{"compound": "Mo(acac)3 adsorbed on Mo(110) precovered with 14.3 Al per nm²", "system": "1.75 nm² cell, acac: acetylacetonate", "method": "rev-vdW-DF2", "remark": "this method missed its lab check on clean surfaces; it binds differently on the clean surface", "change in adsorption energy from the clean surface (positive if weaker) [eV]": 6.15}
{"compound": "regular N site near the Si3N4/Si(001) interface", "system": "2.0 Å into the amorphous Si3N4 from interface 2, total charge +1, reaction: H in a bond of the channel → H on the interface's N", "method": "HSE06 + transition-state theory with a kT/h prefactor", "remark": "one path at one site in one model; not checked against measurements", "log10 of the zero-point-corrected forward rate per second (at 125 °C)": -12.7, "log10 of the zero-point-corrected forward rate per second (at 400 °C)": -2.0, "log10 of the zero-point-corrected reverse rate per second (at 125 °C)": -9.0, "log10 of the zero-point-corrected reverse rate per second (at 400 °C)": 0.2}
{"compound": "gaseous Al(NEtMe)2", "system": "name: bis(ethylmethylamido)aluminium", "method": "binary-encounter-Bethe (BEB) theory on G0W0 levels//ωB97X-D3(BJ)", "remark": "not checked against measurements", "total electron-impact ionization cross section at 8 eV [Å²]": 0.0839, "total electron-impact ionization cross section at 10 eV [Å²]": 0.991, "total electron-impact ionization cross section at 12 eV [Å²]": 2.04, "total electron-impact ionization cross section at 15 eV [Å²]": 4.75, "total electron-impact ionization cross section at 20 eV [Å²]": 10.7, "total electron-impact ionization cross section at 30 eV [Å²]": 19.1}
{"compound": "Co solute at the fcc Rh Σ3 (111)[1-10] STGB (coherent twin)", "system": "substituted for Rh, areal solute concentration 3.2 atoms/nm²", "method": "r2SCAN + Landauer transport", "remark": "this method missed its lab check on pure metals' clean boundaries; what a magnetic solute adds depends strongly on the functional; may not be converged", "specific resistance added to the clean boundary's [fΩ m²]": 0.133, "specific resistance [fΩ m²]": 0.206, "mean electron reflection probability [%]": 31.3, "Landauer conductance per area [×10¹⁵ S/m²]": 1.519}
{"compound": "α-calcium difluoride", "system": "sulfur at an interstitial site (S_{i}), in the lowest-energy configuration along its migration path", "method": "DD-r2SCAN", "remark": "a rival form or path lies close; not checked against measurements", "relaxation volume (charge +2, Fermi level at the valence band top) [Å³]": 28.2, "relaxation volume (charge +2, Fermi level at the conduction band bottom) [Å³]": 51.0}
{"compound": "gaseous Co(tBu-dad)2⁻", "system": "triplet, anion of: bis(1,4-di-tert-butyl-1,4-diazabutadiene)cobalt", "method": "ωB97X-D3(BJ)", "Hirshfeld charge on the Co atom [e]": 0.32, "least positive Hirshfeld charge on one 1,4-di-tert-butyl-1,4-diazabutadiene ligand [e]": -0.93, "most positive Hirshfeld charge on one 1,4-di-tert-butyl-1,4-diazabutadiene ligand [e]": -0.39, "Hirshfeld spin population on the Co atom": 2.51, "lowest Hirshfeld spin population on one 1,4-di-tert-butyl-1,4-diazabutadiene ligand": -0.76, "highest Hirshfeld spin population on one 1,4-di-tert-butyl-1,4-diazabutadiene ligand": 0.25}
{"compound": "fluorinated m-HfO2(-111) slab with 18.3 F atoms per nm² of surface", "system": "F atom (in a molecule with no bond to the surface; bonded to Cl; F-Cl 1.63 Å) of intact adsorbed ClF3, adsorption density 0.76 nm⁻²", "method": "r2SCAN on r2SCAN+rVV10 geometries", "remark": "the surface is metastable, as it has a lower form; partly dissociated, with a bond stretched by over 18%; a bond of the surface opens; less sure, as electrons probably drifted into a level that the hole pulls down", "Bader charge of F (with the core hole, counting its charge) [e]": 0.13, "adsorbate's gain of Bader electrons with the core hole (which overstates the charge transfer)": 0.30}
{"compound": "the gas-phase abstraction Ir(Me-amd)(CO)2 + O → Ir(CH3NC(CH2)NCH3)(CO)2 + OH", "system": "Me-amd: N,N'-dimethylacetamidinate", "method": "ωB97X-D3(BJ)", "Hirshfeld charge on the Ir in the first product [e]": 0.07, "O-H distance (new bond in the second product) [Å]": 0.98, "O-H Mayer bond order (new bond in the second product)": 0.99, "Hirshfeld charge on the O in the second product [e]": -0.17}